Calculated properties

Calculations on the aqueous cleavage of the Ti-O bond of TiF3-OSi(OH)3 (a cluster model of a silicate of Ti) by H3PO4 (3 further explicit waters, etchant at 1 mol/L, a path on which the metal first binds the new group) with PBE0-D3(BJ)/SMD//B3LYP-D4 (remark: this method missed its lab check; includes the metal's uptake of water; the metal may hold too few waters; forms with a further bridge, which can be much lower, were left out) yield a ΔG(separated reactants → product complex) at 25 °C of -36.6 kJ/mol. With PBE0-D3(BJ)/SMD//B3LYP-D4, we obtain for H3PO4-induced splitting of Ga(OH)2(H2O)-AsH2 (GaAs model cluster) at its Ga–As bond under aqueous conditions (explicit solvation by 3 further H2O, 1 mol dm⁻³ etchant, mechanism in which the metal first coordinates the new ligand) (remark: this method missed its lab check; includes the metal's uptake of water; the metal may hold too few waters) a ΔG(separated reactants → product complex) at 25 °C of -2.3 kJ/mol. Calculations on the aqueous cleavage of the Si-O bond of Si(OH)3-OSi(OH)3 (a cluster model of SiO2) by two HF (3 further explicit waters, etchant at 1 mol/L, its parts already together, associative path) with ωB97M-V/SMD//B3LYP-D4 (remark: this method missed its lab check) yield a ΔG(separated reactants → product complex) at 25 °C of 9.0 kJ/mol. With LC-ωPBE-D3(BJ)/SMD//B3LYP-D4, we obtain for NH3-promoted hydrolytic cleavage of the Si–O bond of Si(NH2)2(OH)-OSiH3 (a cluster representing silicon oxynitride) in water (3 extra explicit H2O, [etchant] = 1 M, associative pathway) (remark: this method missed its lab check) a ΔG(separated reactants → product complex) at 25 °C of 33.4 kJ/mol. With LC-ωPBE-D3(BJ)/SMD//B3LYP-D4, we obtain for the aqueous-phase reaction of F⁻ with Si(SiH3)(OH)2-SiH3 (Si cluster model) that breaks the Si-Si bond (1 explicit waters beyond the reactants, c(etchant) = 1 mol/L, associative) (remark: this method missed its lab check; with so few waters the separated reactants lie too high, so the etchant seems too reactive) a ΔG(separated reactants → product complex) at 25 °C of -98.0 kJ/mol. Calculations on the aqueous cleavage of the Si-Ge bond of Si(OH)2-Ge on an edge of a ten-atom cage cut from silicon and capped with H, as on a (100) face, with Si elsewhere (a cluster model of SiGe) by F⁻ (3 extra explicit H2O, [etchant] = 1 M, associative pathway) with r2SCAN-D4/SMD//B3LYP-D4 (remark: this method missed its lab check) yield a ΔG(separated reactants → product complex) at 25 °C of -52.5 kJ/mol. Calculations on B–O bond cleavage in B(OH)2-OSi(OH)3 (a borosilicate glass cluster model) by HF in aqueous solution (6 extra explicit H2O, [etchant] = 1 M, associative pathway) with PBE0-D3(BJ)/SMD//B3LYP-D4 (remark: this method missed its lab check) yield a ΔG(separated reactants → product complex) at 25 °C of 12.7 kJ/mol. Calculations on the aqueous cleavage of the Si-N bond of Si(OH)3-NHSiH3 (a cluster model of silicon nitride) by F⁻ (4 further explicit waters, etchant at 1 mol/L, associative path) with ωB97M-V/SMD//B3LYP-D4 (remark: this method missed its lab check) yield a ΔG(separated reactants → product complex) at 25 °C of -10.1 kJ/mol. Calculations on the aqueous cleavage of the Si-N bond of SiCl(OH)2-NHSiH3 (a cluster model of nitride with leftover Cl) by F⁻ (3 extra explicit H2O, [etchant] = 1 M, associative pathway) with ωB97M-V/C-PCM//B3LYP-D4 (remark: this method missed its lab check) yield a ΔG(separated reactants → product complex) at 25 °C of -46.1 kJ/mol. With LC-ωPBE-D3(BJ)/SMD//B3LYP-D4, we obtain for the aqueous Ge–Se oxidation reaction between H2O2 and the GeH2(OH)–SeGeH3 molecular cluster model of GeSe (reactants plus 3 explicit H2O, etchant conc. 1 M, multistep oxidative route) (remark: this method missed its lab check) a ΔG(separated reactants → product complex) at 25 °C of -171.7 kJ/mol. Calculations on the aqueous cleavage of the Si-O bond of Si(OSiH3)(OH)2-OH (a cluster model of SiO2) by HF with H3PO4 (3 further explicit waters, etchant at 1 mol/L, its parts already together, associative path) with PBE0-D3(BJ)/SMD//B3LYP-D4 (remark: this method missed its lab check) yield a ΔG(separated reactants → product complex) at 25 °C of 0.2 kJ/mol. Calculations on the breaking of the Si-N bond of the SiN_x model cluster SiF3-NHSiF3 by the HF/H3O⁺ pair in water (microsolvated by 3 additional H2O, c(preassociated etchant) = 1 mol/L, associative path) with PBE0-D3(BJ)/SMD//B3LYP-D4 (remark: this method missed its lab check; a structure keeps a stray imaginary mode) yield a ΔG(separated reactants → product complex) at 25 °C of -17.1 kJ/mol. Calculations on the aqueous cleavage of the Sn-O bond of Sn(OH)3-OSn(OH)3 (a cluster model of SnO2) by HF2⁻ (4 further explicit waters, etchant at 1 mol/L, a path on which the metal first binds the new group) with r2SCAN-D4/SMD//B3LYP-D4 (remark: this method missed its lab check; includes the metal's uptake of water; the metal may hold too few waters; forms with a further bridge, which can be much lower, were left out) yield a ΔG(separated reactants → product complex) at 25 °C of -154.6 kJ/mol. Calculations on Sn–O bond cleavage in SnF3-OSn(OH)3 (a cluster model of SnO2) by HF together with H3O⁺ in aqueous solution (via initial addition of the incoming ligand to the metal, 1 M etchant as a preformed complex, 3 added explicit waters) with LC-ωPBE-D3(BJ)/SMD//B3LYP-D4 (remark: this method missed its lab check; a structure keeps a stray imaginary mode; includes the metal's uptake of water; the metal may hold too few waters; forms with a further bridge, which can be much lower, were left out) yield a ΔG(separated reactants → product complex) at 25 °C of -172.9 kJ/mol.